First-principles data

We ran MACE-MPA-0 (machine-learned potential) on cubic Ag₇AuZn₈ (Pm-3m, No. 221) and found that its Hill-averaged Poisson ratio is 0.401.
When diamond-cubic Ge (Fd-3m, No. 227) is calculated with GGA-PBE, the Hill-averaged Poisson ratio is 0.202, the longitudinal wave speed cL in a polycrystal is 4.849 km s⁻¹, the polycrystalline shear wave velocity is 2.964 km s⁻¹ and the Debye temperature (elastic) is 337.4 K. When Ge (Fd-3m) is measured, the Poisson's ratio is 0.28, the longitudinal speed of sound is 5400 m/s, or 5.4 km/s (low frequency), the transverse speed of sound is 3.1 km/s (293 K) and the Debye temperature is 370 K (diamond, 0 K).